{"compound": "NiGeF6", "space_group": "P-31c", "method": "r²SCAN+U", "T_N [K]": 2.1, "magnetic transition temperature (MFA) [K]": 3.3, "Weiss temperature θ_W [K]": -4.5, "energy span of the magnon dispersion [meV]": 1.0, "largest spin-wave velocity [km/s]": 0.68, "magnon velocity (minimum) [km/s]": 0.19}
{"compound": "monoclinic Na3CeZr2Te6", "space_group": "C2/m", "method": "r²SCAN+rVV10", "magnitude of the spin contribution to the cerium magnetic moment in the presence of SOC [μ_B]": 1.08, "magnitude of the spin contribution to the zirconium magnetic moment in the presence of SOC [μ_B]": 0.54, "net μ_spin (SOC) [μB per formula unit]": 2.93}
{"compound": "orthorhombic FeRu3", "space_group": "Pmm2", "method": "r²SCAN", "net spin moment [Bohr magnetons per atom]": 0.00}
{"compound": "tetragonal LaRu2GeSi", "space_group": "I4mm", "method": "r²SCAN", "Ru–Si nearest-neighbor distance [Å]": 2.37, "Ru–Ge nearest-neighbor distance [Å]": 2.45, "La–Ru nearest-neighbor distance [Å]": 3.27}
{"compound": "orthorhombic TaVO4", "space_group": "Cmmm", "method": "r²SCAN+U", "electron effective mass m* [m₀]": 0.84}
{"compound": "triclinic C15H13Cl3LuN3O", "space_group": "P-1", "method": "r²SCAN+rVV10", "chlorine 3p occupation number per atom": 5.6, "occupied Cl 3p band center relative to the valence band maximum [eV]": -1.04}
{"compound": "tetragonal SrMg2In2", "space_group": "P4/nmm", "method": "r²SCAN", "zz component of the Sr electric-field-gradient tensor in its principal axis system [×10²¹ V/m²]": 2.33, "Sr quadrupolar asymmetry parameter η_Q": 0.00, "magnitude of C_Q(Sr) [MHz]": 17.2, "highest ν_NQR(Sr) [MHz]": 2.86}
{"compound": "tetragonal ScZrCr4", "space_group": "I-4m2", "method": "r²SCAN", "average Bader volume of Sc [Å3]": 12.0, "average Bader volume of Zr [Å3]": 17.8, "average Bader volume of Cr [Å3]": 18.3}
{"compound": "orthorhombic V2MnAl", "space_group": "Immm", "method": "r²SCAN", "44 component of the elastic stiffness tensor in Voigt notation [GPa]": 80.5, "55 component of the elastic stiffness tensor in Voigt notation [GPa]": 112, "66 component of the elastic stiffness tensor in Voigt notation [GPa]": 91.9}
{"compound": "orthorhombic AgAu2", "space_group": "Immm", "method": "r²SCAN", "average Bader volume of Ag [Å3]": 15.5, "average Bader volume of Au [Å3]": 18.4}
{"compound": "Hf2CuAs", "space_group": "P21/m", "method": "r²SCAN", "product of resistivity and electron mean free path along the least favourable axis [×10⁻¹⁶ Ω m²]": 34.7}
{"compound": "orthorhombic CaAu2SnS4", "space_group": "I222", "method": "r²SCAN+rVV10", "E_above_hull [meV atom⁻¹]": 90, "E_coh per atom [eV/atom]": 3.95, "ρ [g/cm³]": 5.81, "DFT+SOC formation energy [eV/atom]": -0.737}
{"compound": "tetragonal LaAu2Sn2", "space_group": "P4/nmm", "method": "r²SCAN", "energy width ΔE of the hyperbolic window [eV]": 0.00, "mean imaginary dielectric constant ε₂ due to interband transitions at wavelengths of 800 to 2500 nm": 27}
{"compound": "orthorhombic potassium octafluororhenate(VI)", "space_group": "Pnma", "method": "r²SCAN shifted to the HSE06 gap", "refractive index n (λ → ∞)": 1.57, "optical dielectric constant": 2.47, "589 nm refractive index": 1.59, "birefringence in the long-wavelength limit": 0.022, "birefringence value (Δn) at λ = 589 nm": 0.023, "Abbe no.": 55}
{"compound": "hexagonal Ca2Au6Ge3", "space_group": "P-62m", "method": "r²SCAN", "3d-projected local density of states at the Fermi level per eV per calcium atom": 0.31, "5d-projected local density of states at the Fermi level per eV per gold atom": 0.12, "4s-projected local density of states at the Fermi level per eV per germanium atom": 0.047, "4p-projected local density of states at the Fermi level per eV per germanium atom": 0.55}
{"compound": "tetragonal FrCuF3", "space_group": "P4/mbm", "method": "r²SCAN", "energy separation to the next valence band of the same spin [eV]": 0.15}
{"compound": "Rb2PoCl6", "space_group": "Fm-3m", "method": "r²SCAN+rVV10 shifted to the HSE06 gap", "E_onset (direct absorption, α = 10/μm) [eV]": 4.29, "direct optical absorption coefficient α at λ = 589 nm [per μm]": 0.00, "ideal PCE at 0.5 μm absorber thickness (direct transitions only) [%]": 0.0}
{"compound": "NaLiYCl5", "space_group": "C2/c", "method": "r²SCAN+rVV10", "E_above_hull [meV atom⁻¹]": 41, "E_coh per atom [eV/atom]": 4.09, "ρ [g/cm³]": 2.38}
{"compound": "orthorhombic HfTiMn", "space_group": "Amm2", "method": "r²SCAN", "average Bader volume of Hf [Å3]": 18.4, "average Bader volume of Ti [Å3]": 14.7, "average Bader volume of Mn [Å3]": 19.2}
{"compound": "Bi2OS2", "space_group": "Ibam", "method": "r²SCAN+rVV10", "E_above_hull [meV atom⁻¹]": 78, "E_coh per atom [eV/atom]": 3.53, "ρ [g/cm³]": 7.64, "DFT+SOC formation energy [eV/atom]": -0.558}
{"compound": "trigonal KTlCr2O8", "space_group": "P-3", "method": "r²SCAN", "m*_DOS (electrons) [m₀]": 3.6, "N_C (300 K) [per cm³]": 1.7e+20, "splitting between the lowest and second-lowest conduction bands [eV]": 0.72, "hole effective mass m_h* [m₀]": 4.5, "hole DOS effective mass [m₀]": 9.1, "effective density of states for holes at T = 300 K [per cm³]": 6.8e+20}
{"compound": "monoclinic Rb2LiNpS4", "space_group": "P2/m", "method": "r²SCAN+rVV10", "atomic volume [Å^3/atom]": 25.7}
{"compound": "cubic Tm6Zn23", "space_group": "Fm-3m", "method": "r²SCAN", "remark": "4f levels left out", "calculated band-gap energy [eV]": 0.00}
{"compound": "monoclinic C5H4CaN2O5", "space_group": "P21/c", "method": "r²SCAN", "electronic band gap at the r2SCAN level without SOC [eV]": 2.97}